Computed values

monoclinic LaY5N6 (C2/m), Sc_Y center (site 2 of 3), site fraction 1/20 / r2SCAN+SOC / substitution energy E_sub 0.20 eV
tetragonal Zr2Pd2InSb (I-42d), Ir_Pd center, site fraction 1/8 / DFT (r2SCAN) / substitution energy E_sub -0.08 eV
trigonal In6Te2Se3S (P3m1), Pb_In center (site 6 of 6), site fraction 1/18 / MACE-MPA-0+D3(BJ) (machine-learned potential) / substitution energy E_sub 0.69 eV
tetragonal ordered Sn0.1875Si0.3125Ge0.5 (I-4), In_Si center (site 2 of 3), site fraction 1/10 / r2SCAN+rVV10 / substitution energy E_sub 0.45 eV